Crystal  Space group  Case  Method  Cell volume per atom [Å³ per atom]
intermetallic Hf3Mo3Sn2  R32  biaxial ε_∥ = -1.2%, (11-20) plane  DFT (r2SCAN)  18.5
cobalt vanadium oxide (CoVO4)  Cmmm  -  DFT-PBEsol  9.0
Al2PAs  Pm  -  PET-OMat-S+D3(BJ) (machine-learned potential)  21.5
zinc gallium aluminum oxide (Zn6GaAl3O12)  Cm  uniaxial strain ∥ [001]: +1%  DFT-PBE  11.1